Computed values

We ran ωB97M-V/SMD//B3LYP-D4 on the reaction in which aqueous H2O2 oxidizes the silicon–silicon bond of the Si(OH)3-Si(SiH3)2GeH3 cluster model for SiGe (3 more waters included explicitly, 1 mol dm⁻³ etchant, oxidation proceeds stepwise) (remark: this method missed its lab check; the change with temperature is unreliable) and found that its Gibbs energy barrier at 80 °C (largest rise from the reactants or any minimum reached first) is 116.9 kJ/mol and its log10 of the Eyring rate per bond in s⁻¹ (80 °C, 1 mol/L of etchant) is -4.4.
When SiF3 adsorbed on Si-terminated TaSi2(10-12) precovered with 3.9 Cl per nm² (1.53 nm² cell) is calculated with optB88-vdW//rev-vdW-DF2 (remark: the same calculation in rev-vdW-DF2 missed its lab check on clean surfaces), the formation energy (against HF(g), SiH4(g) and H2(g)) is -4.58 eV and the change in adsorption energy from the clean surface (positive if weaker) is 0.04 eV.
When interstitial H defect near the a-SiO2/β-Ga2O3 interface with (-201) orientation (5.2 Å into the β-Ga2O3 from interface 2, bonded to 1 O at charge +1, bonded to 2 Ga at charge -1) is calculated with r2SCAN (remark: one site in one model; shallow levels aren't counted), the stable charge with the Fermi level at the VBM of β-Ga2O3 is 1 e and the stable charge with the Fermi level at the CBM of β-Ga2O3 is -1 e.
When Ag_{i} diffusion in alpha-CaF2 (path: the lowest for long-range travel, charge +1) is calculated with PBEsol (remark: depends on the cell's size; an unconfirmed saddle; not checked against measurements), the lowest principal value of the saddle's elastic dipole less the ground state's orientation average (positive if it expands the crystal) is -0.9 eV, the middle principal value of the saddle's elastic dipole less the ground state's orientation average (positive if it expands the crystal) is 7.8 eV and the highest principal value of the saddle's elastic dipole less the ground state's orientation average (positive if it expands the crystal) is 11.9 eV.
We ran HSE06 on interstitial H near the interface of HfSiO4 on Si(001) (0.2 Å into the amorphous HfSiO4 from interface 1, the upper (001) face of Si against HfSiO4, bonded to 1 Hf + 1 Si at charge +1, bonded to 1 Si at charge -1) (remark: one site in one model; one charge is only metastable; includes a wider rearrangement of the stack; its rebonding leaves an atom further out short of a bond; not converged with the cell's size; this method missed its lab check; includes rebonding) and found that its vertical level above valence band of Si (charge 0 to +1) is 0.00 eV, its relaxation energy after the vertical transition (charge 0 to +1) is 2.06 eV and its mass-weighted displacement ΔQ between the charge states (+1/0) is 16.3 amu^½ Å.
When the •Si≡N3 defect near the interface of Si3N4 on polar-face Al0.25Ga0.75N (1.0 Å into the amorphous Si3N4 from interface 2, the N face, (000-1), of Al0.25Ga0.75N against Si3N4, total charge 0, reaction: Si• + HF → Si-F + H) is calculated with HSE06 (remark: one path at one site in one model; not checked against measurements), the reaction energy from separated reactants to separated products is -0.64 eV.
When substitutional Hf on the In site next to an O self-interstitial in monoclinic InGaZnO4 in P2/m, no. 10 (cations ordered, In site, first shell of 6 O with mean distance 2.19 Å, m_tot = 0 μB at q = +1 and 1 μB at q = 0, metastable (not lowest-energy) state at q = +1) is calculated with DD-r2SCAN (remark: a lower electronic state was found; one charge is never the lowest (negative U); from an extrapolated curve; such values missed their lab check), the relaxation energy (charge 0, from the geometry of charge +1) is 3.43 eV and the Huang Rhys factor (charge 0, from the geometry of charge +1) is 95.
When the etch step (*GeH)(*Si)2Si(OH) + HF(g) → (*GeH)(*Si)2SiF + H2O(g) (HF replacing OH) on Si0.5Ge0.5(100), with OH on each dimer's Si and H on its Ge, on alternate sides of the row (at the Si that starts bonded to O at 1.66, Si at 2.35, Si at 2.36 and Ge at 2.47 Å, whose 1.66 Å bond breaks, 1.22 nm² cell) is calculated with r2SCAN+rVV10 (remark: one random arrangement of the alloy), the Si-F distance at the transition state (a bond that the reaction forms) is 2.08 Å, the O-H distance at the transition state (a bond that the reaction forms) is 1.05 Å, the F-H distance at the transition state (a bond that the reaction breaks) is 1.39 Å, the Si-O distance at the transition state (a bond that the reaction breaks) is 1.86 Å and the lower bound on the transition state's imaginary frequency is 387 cm-1.